We ran transition-state theory with Eckart tunneling on PW6B95-D3(BJ)//ωB97X-D3(BJ) on the gas-phase protolysis Rh(EtCp)(CO)2 + HI → RhI(CO)2 + EtCpH (EtCpH: 1-ethylcyclopentadiene) (remark: the same calculation in ωB97M-V missed its lab check on rates) and found that its log₁₀[k_∞(100 °C)/(cm³ molec⁻¹ s⁻¹)] is -23.7, its log₁₀[k_∞(200 °C)/(cm³ molec⁻¹ s⁻¹)] is -21.6, its log₁₀[k_∞(300 °C)/(cm³ molec⁻¹ s⁻¹)] is -20.2 and its log₁₀[k_∞(400 °C)/(cm³ molec⁻¹ s⁻¹)] is -19.2.
When the gas-phase formation of SnHCl3 and BH2Cl from SnCl4 and BH3 via ligand exchange is calculated with transition-state theory with Eckart tunneling on r2SCAN-D4//ωB97X-D3(BJ) (remark: not checked against measurements; overstated, as the saddle lies below the reactants), the log₁₀[k_∞(100 °C)/(cm³ molec⁻¹ s⁻¹)] is -11.7, the log₁₀[k_∞(200 °C)/(cm³ molec⁻¹ s⁻¹)] is -11.9, the log₁₀[k_∞(300 °C)/(cm³ molec⁻¹ s⁻¹)] is -12.0 and the log₁₀[k_∞(400 °C)/(cm³ molec⁻¹ s⁻¹)] is -12.0.
When the gas-phase oxidative addition Ru(cod)(CO)2 + NH3 → RuH(NH2)(cod)(CO)2 (cod: 1,5-cyclooctadiene) is calculated with transition-state theory with Eckart tunneling on PBE0-D3(BJ)//ωB97X-D3(BJ) (remark: the same calculation in ωB97M-V missed its lab check on rates; may be far slower at low pressure), the log₁₀[k_∞(100 °C)/(cm³ molec⁻¹ s⁻¹)] is -25.6, the log₁₀[k_∞(200 °C)/(cm³ molec⁻¹ s⁻¹)] is -23.2, the log₁₀[k_∞(300 °C)/(cm³ molec⁻¹ s⁻¹)] is -21.6 and the log₁₀[k_∞(400 °C)/(cm³ molec⁻¹ s⁻¹)] is -20.4.
When the gas-phase reaction MoF6 + SiH3NHSiH3 → Mo(N(SiH3)2)F5 + HF (second reactant: a molecular model of an imide bridge; surface modeled: silicon nitride) is calculated with transition-state theory with Eckart tunneling on ωB97M-V//ωB97X-D3(BJ) (remark: not checked against measurements), the log₁₀[k_∞(100 °C)/(cm³ molec⁻¹ s⁻¹)] is -27.7, the log₁₀[k_∞(200 °C)/(cm³ molec⁻¹ s⁻¹)] is -25.2, the log₁₀[k_∞(300 °C)/(cm³ molec⁻¹ s⁻¹)] is -23.4 and the log₁₀[k_∞(400 °C)/(cm³ molec⁻¹ s⁻¹)] is -22.2.
When the gas-phase conversion of RhH(CO)4 to Rh(SiH3)(CO)4 via silylation by Si2H6 with release of SiH4 is calculated with transition-state theory with Eckart tunneling on PBE0-D3(BJ)//ωB97X-D3(BJ) (remark: not checked against measurements), the log₁₀[k_∞(100 °C)/(cm³ molec⁻¹ s⁻¹)] is -40.2, the log₁₀[k_∞(200 °C)/(cm³ molec⁻¹ s⁻¹)] is -34.8, the log₁₀[k_∞(300 °C)/(cm³ molec⁻¹ s⁻¹)] is -31.2 and the log₁₀[k_∞(400 °C)/(cm³ molec⁻¹ s⁻¹)] is -28.7.
When the bimolecular gas-phase insertion step SiCl2 + SiBr4 → SiBr3SiBrCl2 is calculated with transition-state theory with Eckart tunneling on PBE0-D3(BJ)//ωB97X-D3(BJ) (remark: the same calculation in ωB97M-V missed its lab check on rates; may be far slower at low pressure), the log₁₀[k_∞(100 °C)/(cm³ molec⁻¹ s⁻¹)] is -17.8, the log₁₀[k_∞(200 °C)/(cm³ molec⁻¹ s⁻¹)] is -17.2, the log₁₀[k_∞(300 °C)/(cm³ molec⁻¹ s⁻¹)] is -16.8 and the log₁₀[k_∞(400 °C)/(cm³ molec⁻¹ s⁻¹)] is -16.5.
We ran transition-state theory with Eckart tunneling on r2SCAN-D4//ωB97X-D3(BJ) on the gas-phase ligand exchange Ru(EtCp)(dmpd) + Al(CH3)3 → Ru(dmpd)(CH3) + Al(EtCp)(CH3)2 (dmpd: 2,4-dimethylpentadienyl) (remark: not checked against measurements; in ωB97M-V at 300 °C it's limited by the products' separation, so only an upper bound) and found that its log₁₀[k_∞(100 °C)/(cm³ molec⁻¹ s⁻¹)] is -39.6, its log₁₀[k_∞(200 °C)/(cm³ molec⁻¹ s⁻¹)] is -32.9, its log₁₀[k_∞(300 °C)/(cm³ molec⁻¹ s⁻¹)] is -28.5 and its log₁₀[k_∞(400 °C)/(cm³ molec⁻¹ s⁻¹)] is -25.5.
We ran transition-state theory with Eckart tunneling on CCSD(T)//ωB97X-D3(BJ) on the gas-phase formation of MoO2BrCl and BBrCl2 from MoO2Br2 and BCl3 via ligand exchange (remark: not checked against measurements; its basis overbinds saddles with such heavy atoms, so the barrier is probably too low) and found that its log₁₀[k_∞(100 °C)/(cm³ molec⁻¹ s⁻¹)] is -21.5, its log₁₀[k_∞(200 °C)/(cm³ molec⁻¹ s⁻¹)] is -20.1, its log₁₀[k_∞(300 °C)/(cm³ molec⁻¹ s⁻¹)] is -19.2 and its log₁₀[k_∞(400 °C)/(cm³ molec⁻¹ s⁻¹)] is -18.5.
When the gas-phase oxidative addition MoCl4 + CH3OH → MoH(CH3O)Cl4 is calculated with transition-state theory with Eckart tunneling on PBE0-D3(BJ)//ωB97X-D3(BJ) (remark: the same calculation in ωB97M-V missed its lab check on rates; needs a change of spin, so may be far slower; may be far slower at low pressure; a path in another spin may be far faster), the log10 of the HPL rate coefficient (cm³ molecule⁻¹ s⁻¹) on the singlet PES at 100 °C is -41.7, the log10 of the HPL rate coefficient (cm³ molecule⁻¹ s⁻¹) on the singlet PES at 200 °C is -36.0, the log10 of the HPL rate coefficient (cm³ molecule⁻¹ s⁻¹) on the singlet PES at 300 °C is -32.2 and the log10 of the HPL rate coefficient (cm³ molecule⁻¹ s⁻¹) on the singlet PES at 400 °C is -29.4.
When the gas-phase formation of RhH(PF3)2 and SiH3SiH2Cl from RhCl(PF3)2 and Si2H6 via ligand exchange is calculated with transition-state theory with Eckart tunneling on r2SCAN-D4//ωB97X-D3(BJ) (remark: not checked against measurements; overstated, as the saddle lies below the reactants; the pair may be trapped as a complex), the log₁₀[k_∞(100 °C)/(cm³ molec⁻¹ s⁻¹)] is -11.5, the log₁₀[k_∞(200 °C)/(cm³ molec⁻¹ s⁻¹)] is -10.8, the log₁₀[k_∞(300 °C)/(cm³ molec⁻¹ s⁻¹)] is -10.4 and the log₁₀[k_∞(400 °C)/(cm³ molec⁻¹ s⁻¹)] is -10.5.
When the gas-phase reaction Si(CH3)2(N(CH3)2)2 + Si(NH2)(OSiH3)3 → Si(CH3)2(N(CH3)2)(NHSi(OSiH3)3) + HN(CH3)2 (second reactant: a molecular model of an amino group on oxide; surface modeled: silicon oxynitride) is calculated with transition-state theory with Eckart tunneling on ωB97M-V//ωB97X-D3(BJ) (remark: not checked against measurements), the log₁₀[k_∞(100 °C)/(cm³ molec⁻¹ s⁻¹)] is -32.9, the log₁₀[k_∞(200 °C)/(cm³ molec⁻¹ s⁻¹)] is -29.8, the log₁₀[k_∞(300 °C)/(cm³ molec⁻¹ s⁻¹)] is -27.8 and the log₁₀[k_∞(400 °C)/(cm³ molec⁻¹ s⁻¹)] is -26.3.
We ran transition-state theory with Eckart tunneling on PBE0-D3(BJ)//ωB97X-D3(BJ) on the gas-phase oxidative addition RhCl(PF3) + CH4 → RhH(CH3)Cl(PF3) (remark: the same calculation in ωB97M-V missed its lab check on rates; needs a change of spin, so may be far slower; may be far slower at low pressure) and found that its log10 of the HPL rate coefficient (cm³ molecule⁻¹ s⁻¹) on the singlet PES at 100 °C is -13.6, its log10 of the HPL rate coefficient (cm³ molecule⁻¹ s⁻¹) on the singlet PES at 200 °C is -13.5, its log10 of the HPL rate coefficient (cm³ molecule⁻¹ s⁻¹) on the singlet PES at 300 °C is -13.3 and its log10 of the HPL rate coefficient (cm³ molecule⁻¹ s⁻¹) on the singlet PES at 400 °C is -13.2.
We ran transition-state theory with Eckart tunneling on PBE0-D3(BJ)//ωB97X-D3(BJ) on gas-phase abstraction from SiCl4 by SiH3 to form SiCl3 and SiH3Cl and found that its log₁₀[k_∞(100 °C)/(cm³ molec⁻¹ s⁻¹)] is -19.5, its log₁₀[k_∞(200 °C)/(cm³ molec⁻¹ s⁻¹)] is -18.0, its log₁₀[k_∞(300 °C)/(cm³ molec⁻¹ s⁻¹)] is -16.9 and its log₁₀[k_∞(400 °C)/(cm³ molec⁻¹ s⁻¹)] is -16.1.
We ran transition-state theory with Eckart tunneling on PBE0-D3(BJ)//ωB97X-D3(BJ) on the oxidative addition of H2O to Ir(acac)(CO) to form IrH(acac)(OH)(CO) in the gas phase (acac: acetylacetonate) (remark: the same calculation in ωB97M-V missed its lab check on rates; overstated, as the saddle lies below the reactants; may be far slower at low pressure) and found that its log₁₀[k_∞(100 °C)/(cm³ molec⁻¹ s⁻¹)] is -9.3, its log₁₀[k_∞(200 °C)/(cm³ molec⁻¹ s⁻¹)] is -9.3, its log₁₀[k_∞(300 °C)/(cm³ molec⁻¹ s⁻¹)] is -9.5 and its log₁₀[k_∞(400 °C)/(cm³ molec⁻¹ s⁻¹)] is -9.9.
We ran transition-state theory with Eckart tunneling on ωB97M-V//ωB97X-D3(BJ) on the gas-phase reaction NH3 + Si(OH)(OSiH3)3 → H2O + Si(NH2)(OSiH3)3 (second reactant: a molecular model of a lone silanol; surface modeled: silica) (remark: not checked against measurements) and found that its log₁₀[k_∞(100 °C)/(cm³ molec⁻¹ s⁻¹)] is -33.8, its log₁₀[k_∞(200 °C)/(cm³ molec⁻¹ s⁻¹)] is -29.8, its log₁₀[k_∞(300 °C)/(cm³ molec⁻¹ s⁻¹)] is -27.2 and its log₁₀[k_∞(400 °C)/(cm³ molec⁻¹ s⁻¹)] is -25.3.
When the gas-phase addition MoO2F2 + SiH2Cl2 → MoO(SiH2ClO)ClF2 is calculated with transition-state theory with Eckart tunneling on CCSD(T)//ωB97X-D3(BJ) (remark: not checked against measurements; may be far slower at low pressure; its basis overbinds saddles with such heavy atoms, so the barrier is probably too low), the log₁₀[k_∞(100 °C)/(cm³ molec⁻¹ s⁻¹)] is -24.3, the log₁₀[k_∞(200 °C)/(cm³ molec⁻¹ s⁻¹)] is -22.4, the log₁₀[k_∞(300 °C)/(cm³ molec⁻¹ s⁻¹)] is -21.1 and the log₁₀[k_∞(400 °C)/(cm³ molec⁻¹ s⁻¹)] is -20.2.
We ran transition-state theory with Eckart tunneling on r2SCAN-D4//ωB97X-D3(BJ) on the gas-phase formation of GeCl3I and SiH2ClI from GeCl4 and SiH2I2 via ligand exchange (remark: not checked against measurements) and found that its log₁₀[k_∞(100 °C)/(cm³ molec⁻¹ s⁻¹)] is -34.5, its log₁₀[k_∞(200 °C)/(cm³ molec⁻¹ s⁻¹)] is -30.4, its log₁₀[k_∞(300 °C)/(cm³ molec⁻¹ s⁻¹)] is -27.6 and its log₁₀[k_∞(400 °C)/(cm³ molec⁻¹ s⁻¹)] is -25.7.
When the protolytic elimination of HF from MoF6 + HCOOH to form Mo(HCOO)F5 in the gas phase is calculated with transition-state theory with Eckart tunneling on r2SCAN-D4//ωB97X-D3(BJ) (ωB97X-V for some structures) (remark: the same calculation in ωB97M-V missed its lab check on rates), the log₁₀[k_∞(100 °C)/(cm³ molec⁻¹ s⁻¹)] is -20.1, the log₁₀[k_∞(200 °C)/(cm³ molec⁻¹ s⁻¹)] is -18.8, the log₁₀[k_∞(300 °C)/(cm³ molec⁻¹ s⁻¹)] is -17.9 and the log₁₀[k_∞(400 °C)/(cm³ molec⁻¹ s⁻¹)] is -17.2.
We ran transition-state theory with Eckart tunneling on PW6B95-D3(BJ)//ωB97X-D3(BJ) on the gas-phase oxidative addition MoCp2 + Si2H6 → Mo(SiH3)2Cp2 (remark: the same calculation in ωB97M-V missed its lab check on rates; needs a change of spin, so may be far slower; may be far slower at low pressure; a path in another spin may be far faster) and found that its log10 of the high-pressure-limit rate constant (cm³ molecule⁻¹ s⁻¹) for the triplet pathway at 100 °C is -18.6, its log10 of the high-pressure-limit rate constant (cm³ molecule⁻¹ s⁻¹) for the triplet pathway at 200 °C is -17.7, its log10 of the high-pressure-limit rate constant (cm³ molecule⁻¹ s⁻¹) for the triplet pathway at 300 °C is -17.1 and its log10 of the high-pressure-limit rate constant (cm³ molecule⁻¹ s⁻¹) for the triplet pathway at 400 °C is -16.7.
When the gas-phase ligand exchange Ir(acac)(CO)2 + SiH3N(CH3)2 → Ir(N(CH3)2)(CO)2 + SiH3OC(CH3)(CHC(CH3)(O)) (acac: acetylacetonate) is calculated with transition-state theory with Eckart tunneling on ωB97M-V//ωB97X-D3(BJ) (remark: not checked against measurements; a far lower saddle may exist), the log₁₀[k_∞(100 °C)/(cm³ molec⁻¹ s⁻¹)] is -27.8, the log₁₀[k_∞(200 °C)/(cm³ molec⁻¹ s⁻¹)] is -24.9, the log₁₀[k_∞(300 °C)/(cm³ molec⁻¹ s⁻¹)] is -23.3 and the log₁₀[k_∞(400 °C)/(cm³ molec⁻¹ s⁻¹)] is -22.2.
When the gas-phase abstraction Ir(EtCp)(chd) + OH → Ir(cyclo[C(CH2CH2)CHCHCHCH])(chd) + H2O (chd: 1,3-cyclohexadiene) is calculated with transition-state theory with Eckart tunneling on PBE0-D3(BJ)//ωB97X-D3(BJ) (remark: not checked against measurements), the log₁₀[k_∞(100 °C)/(cm³ molec⁻¹ s⁻¹)] is -11.1, the log₁₀[k_∞(200 °C)/(cm³ molec⁻¹ s⁻¹)] is -11.6, the log₁₀[k_∞(300 °C)/(cm³ molec⁻¹ s⁻¹)] is -11.9 and the log₁₀[k_∞(400 °C)/(cm³ molec⁻¹ s⁻¹)] is -12.1.
When the gas-phase protolysis MoOCl4 + HCOOH → MoO(HCOO)Cl3 + HCl is calculated with transition-state theory with Eckart tunneling on PBE0-D3(BJ)//ωB97X-D3(BJ) (remark: the same calculation in ωB97M-V missed its lab check on rates; overstated, as the saddle lies below the reactants), the log₁₀[k_∞(100 °C)/(cm³ molec⁻¹ s⁻¹)] is -13.9, the log₁₀[k_∞(200 °C)/(cm³ molec⁻¹ s⁻¹)] is -13.8, the log₁₀[k_∞(300 °C)/(cm³ molec⁻¹ s⁻¹)] is -13.8 and the log₁₀[k_∞(400 °C)/(cm³ molec⁻¹ s⁻¹)] is -13.7.
We ran transition-state theory with Eckart tunneling on ωB97M-V//ωB97X-D3(BJ) on the gas-phase reaction HfCpCl3 + cyclo[NHSiH2NHSiH2] → Hf(NHSiH2NHSiH2(cyclo[CHCHCHCHCH]))Cl3 (second reactant: a molecular model of a silazane ring of two Si; surface modeled: silicon nitride) (remark: not checked against measurements; another of the model's groups binds in the highest saddle, which may lie too low; a structure keeps a stray imaginary mode) and found that its log₁₀[k_∞(100 °C)/(cm³ molec⁻¹ s⁻¹)] is -28.7, its log₁₀[k_∞(200 °C)/(cm³ molec⁻¹ s⁻¹)] is -26.2, its log₁₀[k_∞(300 °C)/(cm³ molec⁻¹ s⁻¹)] is -24.5 and its log₁₀[k_∞(400 °C)/(cm³ molec⁻¹ s⁻¹)] is -23.3.
We ran transition-state theory with Eckart tunneling on PW6B95-D3(BJ)//ωB97X-D3(BJ) on the gas-phase reaction MoO2Br2 + SiH3NHSiH3 → MoO2(N(SiH3)2)Br + HBr (second reactant: a molecular model of an imide bridge; surface modeled: silicon nitride) (remark: not checked against measurements) and found that its log₁₀[k_∞(100 °C)/(cm³ molec⁻¹ s⁻¹)] is -25.4, its log₁₀[k_∞(200 °C)/(cm³ molec⁻¹ s⁻¹)] is -23.3, its log₁₀[k_∞(300 °C)/(cm³ molec⁻¹ s⁻¹)] is -21.9 and its log₁₀[k_∞(400 °C)/(cm³ molec⁻¹ s⁻¹)] is -20.9.
When the protolytic cleavage of a ligand from IrF6 by CH3CH(CH3)OH yielding Ir(CH3CH(CH3)O)F5 and HF in the gas phase is calculated with transition-state theory with Eckart tunneling on ωB97M-V//ωB97X-D3(BJ) (remark: this method missed its lab check on rates; strong spin-orbit coupling is left out), the log₁₀[k_∞(100 °C)/(cm³ molec⁻¹ s⁻¹)] is -23.5, the log₁₀[k_∞(200 °C)/(cm³ molec⁻¹ s⁻¹)] is -21.3, the log₁₀[k_∞(300 °C)/(cm³ molec⁻¹ s⁻¹)] is -19.9 and the log₁₀[k_∞(400 °C)/(cm³ molec⁻¹ s⁻¹)] is -18.8.
We ran transition-state theory with Eckart tunneling on PW6B95-D3(BJ)//ωB97X-D3(BJ) on the gas-phase oxidative addition Ir(C2H4)(acac) + NH3 → IrH(C2H4)(acac)(NH2) (acac: acetylacetonate) (remark: the same calculation in ωB97M-V missed its lab check on rates; overstated, as the saddle lies below the reactants; may be far slower at low pressure; the pair may be trapped as a complex) and found that its log₁₀[k_∞(100 °C)/(cm³ molec⁻¹ s⁻¹)] is -9.3, its log₁₀[k_∞(200 °C)/(cm³ molec⁻¹ s⁻¹)] is -9.3, its log₁₀[k_∞(300 °C)/(cm³ molec⁻¹ s⁻¹)] is -9.6 and its log₁₀[k_∞(400 °C)/(cm³ molec⁻¹ s⁻¹)] is -10.1.
We ran transition-state theory with Eckart tunneling on ωB97M-V//ωB97X-D3(BJ) on the gas-phase reaction Ru(C2H5)Cp(CO) + SiH(OSiH3)3 → RuH(Si(OSiH3)3)(C2H5)Cp(CO) (second reactant: a molecular model of a hydride; surface modeled: silica) (remark: not checked against measurements) and found that its log₁₀[k_∞(100 °C)/(cm³ molec⁻¹ s⁻¹)] is -20.5, its log₁₀[k_∞(200 °C)/(cm³ molec⁻¹ s⁻¹)] is -19.5, its log₁₀[k_∞(300 °C)/(cm³ molec⁻¹ s⁻¹)] is -18.8 and its log₁₀[k_∞(400 °C)/(cm³ molec⁻¹ s⁻¹)] is -18.3.
We ran transition-state theory with Eckart tunneling on r2SCAN-D4//ωB97X-D3(BJ) on the gas-phase protolysis BBr3 + CH3OH → BBr2OCH3 + HBr (remark: the same calculation in ωB97M-V missed its lab check on rates) and found that its log₁₀[k_∞(100 °C)/(cm³ molec⁻¹ s⁻¹)] is -14.0, its log₁₀[k_∞(200 °C)/(cm³ molec⁻¹ s⁻¹)] is -14.0, its log₁₀[k_∞(300 °C)/(cm³ molec⁻¹ s⁻¹)] is -14.0 and its log₁₀[k_∞(400 °C)/(cm³ molec⁻¹ s⁻¹)] is -14.0.
When the gas-phase abstraction WH2Cp2 + CH3 → WHCp2 + CH4 is calculated with transition-state theory with Eckart tunneling on PW6B95-D3(BJ)//ωB97X-D3(BJ) (remark: not checked against measurements; strong spin-orbit coupling is left out), the log₁₀[k_∞(100 °C)/(cm³ molec⁻¹ s⁻¹)] is -13.0, the log₁₀[k_∞(200 °C)/(cm³ molec⁻¹ s⁻¹)] is -12.8, the log₁₀[k_∞(300 °C)/(cm³ molec⁻¹ s⁻¹)] is -12.6 and the log₁₀[k_∞(400 °C)/(cm³ molec⁻¹ s⁻¹)] is -12.5.
When the gas-phase reaction Hf(CH3)2Cp2 + Si(OH)(NH2)3 → Hf(OSi(NH2)3)(CH3)2Cp + CpH (second reactant: a molecular model of a silanol on nitride; surface modeled: silicon nitride) is calculated with transition-state theory with Eckart tunneling on PW6B95-D3(BJ)//ωB97X-D3(BJ) (remark: not checked against measurements; part of the path wasn't followed, so the barrier may be higher), the log₁₀[k_∞(100 °C)/(cm³ molec⁻¹ s⁻¹)] is -25.7, the log₁₀[k_∞(200 °C)/(cm³ molec⁻¹ s⁻¹)] is -23.9, the log₁₀[k_∞(300 °C)/(cm³ molec⁻¹ s⁻¹)] is -22.6 and the log₁₀[k_∞(400 °C)/(cm³ molec⁻¹ s⁻¹)] is -21.7.
When the gas-phase reaction MoOCl4 + Si(OH)(OSiH3)3 → MoO(OH)Cl3 + SiCl(OSiH3)3 (second reactant: a molecular model of a lone silanol; surface modeled: silica) is calculated with transition-state theory with Eckart tunneling on PW6B95-D3(BJ)//ωB97X-D3(BJ) (remark: not checked against measurements), the log₁₀[k_∞(100 °C)/(cm³ molec⁻¹ s⁻¹)] is -24.7, the log₁₀[k_∞(200 °C)/(cm³ molec⁻¹ s⁻¹)] is -23.2, the log₁₀[k_∞(300 °C)/(cm³ molec⁻¹ s⁻¹)] is -22.1 and the log₁₀[k_∞(400 °C)/(cm³ molec⁻¹ s⁻¹)] is -21.3.
When the gas-phase protolysis Ir(C2H4)2Cp + N2H4 → Ir(NH2NH)(C2H4)2 + CpH is calculated with transition-state theory with Eckart tunneling on PW6B95-D3(BJ)//ωB97X-D3(BJ) (remark: the same calculation in ωB97M-V missed its lab check on rates), the log₁₀[k_∞(100 °C)/(cm³ molec⁻¹ s⁻¹)] is -35.9, the log₁₀[k_∞(200 °C)/(cm³ molec⁻¹ s⁻¹)] is -31.5, the log₁₀[k_∞(300 °C)/(cm³ molec⁻¹ s⁻¹)] is -28.6 and the log₁₀[k_∞(400 °C)/(cm³ molec⁻¹ s⁻¹)] is -26.5.